amorphous SiO2 with a surface OH density of 4.1 nm⁻², band of the Si-O stretch of O bonded to Ru and Si (mixed with the Si-O stretch of OH bonded to Si; the lower in wavenumber of 2 such; one mode per cell) at the reacting site after the step O-H* + O-Ru(C5H5)* → (O)2Ru* + CpH (earlier: RuCp2 binds at O-H and loses Cp as CpH), 1.5 nm² surface cell by r²SCAN+rVV10 (remark: such values missed their lab check in r2SCAN+rVV10; one small patch, and a learned potential made the glass; the product may have lower forms) → harmonic vibrational wavenumber ν̃ 906 1/cm, harmonic vibrational frequency upon H-to-D isotopic substitution 901 1/cm
HfO2 in Pca21, F on O's site next to Si on Hf's site, charge +1, at a 3-fold site of O, C1 symmetry, local vibrational mode: the 2nd highest of 3, mainly a stretch of O-Si by PBEsol at r²SCAN's lattice (remark: its lab check passed, but had no case like this) → ω_harm 896 1/cm
β-Si3N4(0001) with 6.0 OH and 6.0 NH per nm², band of the rock of CH3 bonded to N (the 3rd highest in wavenumber of 3 such; 6 modes per cell) at the reacting site after the step O-H* + Hf(NMe2)4 → O-Hf(NMe2)3* + HNMe2, 1.5 nm² cell by rev-vdW-DF2 (remark: such values missed their lab check in r2SCAN+rVV10; the product may have lower forms) → harmonic freq. (intensity-weighted avg.) 1047 1/cm
theta-Al2O3 in C2/m, Ga on Al's site next to interstitial H, charge +1, C1 symmetry, local vibrational mode: the highest of 3, mainly a stretch of O-H by PBEsol at r²SCAN's lattice (remark: rough, as the stretch pulls hard on its neighbours) → harmonic vibrational frequency (100-site supercell, single k-point) 1395 1/cm
bare ruthenium (0001) substrate, band of the antisymmetric Ru-O stretch of O bonded to two Ru (one mode per cell) at the reacting site after the step RuO4 → RuO3* + O*, 1.0 nm² surface cell by r²SCAN+rVV10 (remark: such values missed their lab check in r2SCAN+rVV10; the product may have lower forms) → harmonic vibrational wavenumber ν̃ 485 1/cm
amorphous InGaZnO4 with 6.9 OH per nm², band of the bend of OH bonded to two Zn (mixed with the bend of OH bonded to Ga and In; the lower in wavenumber of 2 such; one mode per cell) at the reacting site before the step O-H* + O-SiH2(NEt2)* → (O)2SiH2* + HNEt2 (earlier: SiH2(NEt2)2 binds at O-H and loses NEt2 as HNEt2), 1.2 nm² cell by r²SCAN+rVV10 (remark: such values missed their lab check in r2SCAN+rVV10; one small patch, and a learned potential made the glass) → harmonic vibrational wavenumber ν̃ 702 1/cm, harmonic vibrational frequency upon H-to-D isotopic substitution 516 1/cm
GaN, As_N-Be_Ga complex, charge +1, Cs symmetry, local vibrational mode: the 2nd highest of 7 by RPBE at r²SCAN's lattice (remark: the structure may be metastable in r2SCAN; the structure changed as it relaxed; may lie within the host's longitudinal optical band) → ω_harm 778 1/cm
Si(111)–OH at 100% coverage of the Si atop sites, band of the Si-O stretch of OH bonded to Si (4 modes per cell) at the reacting site after the step O-H* + MoO2Cl2 → O-MoO2Cl* + HCl, 1.2 nm² surface cell by r²SCAN+rVV10 (remark: an idealized termination; the product may have lower forms) → harmonic freq. (intensity-weighted avg.) 819 1/cm, harmonic vibrational frequency upon H-to-D isotopic substitution 830 1/cm
C in Fd-3m, Al_C-B_C complex, charge +1, nearly C3v symmetry, local vibrational mode: the highest of 2 by HSE06 at r²SCAN's lattice → ω_harm 1390 1/cm
ZnO, P_O center, charge 0, Cs symmetry, local vibrational mode: the 3rd highest of 3, in a phonon gap by RPBE at r²SCAN's lattice (remark: its lab check passed, but had no case like this; may depend on the cell's size and k-points) → ω_harm 348 1/cm
hexagonal La2O3(0001) hydroxylated to 10.0 OH groups per nm², band of the bend of OH bonded to two La (mixed with the bend of OH bonded to three La; one mode per cell) at the reacting site after the step O-H* + HfCl4 → O-HfCl3* + HCl, 1.2 nm² surface cell by r²SCAN+rVV10 (remark: such values missed their lab check in r2SCAN+rVV10; one of several forms of this termination; the product may have lower forms; less sure, as it couples to atoms that were held) → harmonic vibrational wavenumber ν̃ 477 1/cm, harmonic vibrational frequency upon H-to-D isotopic substitution 346 1/cm
cubic Y2O3, Al_Y-Zr_Y complex, charge +1, C1 symmetry, local vibrational mode: the highest of 2 found about its light atoms, mainly a stretch of O-Al by HSE06 at r²SCAN's lattice (remark: its lab check passed, but had no case like this; the structure may be metastable in r2SCAN) → ω_harm 674 1/cm